First-principles data

sapphire (Al2O3), hydrogen–zinc defect pair (H_i–Zn_Al), charge state 0 by r2SCAN (remark: such values missed their lab check, which had only other elements) → initial-state Al 2p core-level shift ΔEB with respect to the perfect crystal for the atom at 2.5 Å from the defect centre 0.17 eV, initial-state Al 2p core-level binding-energy shift relative to the perfect crystal (single atom 2.6 Å from the defect center, lower value of the 2 inequivalent sites at that distance) -0.04 eV, initial-state ΔEB(Al 2p) w.r.t. perfect crystal (one atom at r = 2.6 Å from defect center, higher-valued of 2 site types at this r) 0.03 eV, initial-state Al 2p core-level shift ΔEB with respect to the perfect crystal for the atom at 2.7 Å from the defect centre -0.03 eV, initial-state Al 2p core-level shift ΔEB with respect to the perfect crystal for the atom at 3.0 Å from the defect centre 0.06 eV
2H-AlN, oxygen–oxygen defect pair (O_N–O_N), charge state -2 by r2SCAN (remark: such values missed their lab check, which had only other elements) → initial-state Al 2p core-level shift ΔEB with respect to the perfect crystal for the atom at 1.7 Å from the defect centre -1.98 eV, initial-state Al 2p core-level shift ΔEB with respect to the perfect crystal for the atom at 2.0 Å from the defect centre -0.76 eV, initial-state Al 2p core-level shift ΔEB with respect to the perfect crystal for the atom at 2.2 Å from the defect centre -0.99 eV, initial-state Al 2p core-level shift ΔEB with respect to the perfect crystal for the atom at 2.4 Å from the defect centre -0.57 eV, initial-state Al 2p core-level shift ΔEB with respect to the perfect crystal for the atom at 2.6 Å from the defect centre -1.07 eV, initial-state Al 2p core-level shift ΔEB with respect to the perfect crystal for the atom at 3.3 Å from the defect centre -0.71 eV